Zn4ScGaO7 (P63/mmc): calculated and measured properties

Lattice constant a: expt.: 3.262 Å ((1,4)-type) | calculated: GGA-PBEsol 3.254 Å
Lattice constant c: expt.: 32.89 Å ((1,4)-type) | calculated: GGA-PBEsol 32.79 Å